1. bare C54-TiSi2(001), surface Ti atom (bonded to 8 Si, and to O of the adsorbate; 0.2 Å above the adsorbate-free surface's top heavy atom) beside intact adsorbed MoOCl4, coverage 0.64 per nm²: r2SCAN+rVV10 (remark: the thin slab distorts; the surface is metastable, as it has a lower form; partly dissociated, with a bond stretched by over 18%; at best metastable, as a reacted form is lower) d_min(Ti–Si) 2.62 Å, longest Ti-Si bond distance 2.87 Å, r(Ti_surf–O_ads) 1.77 Å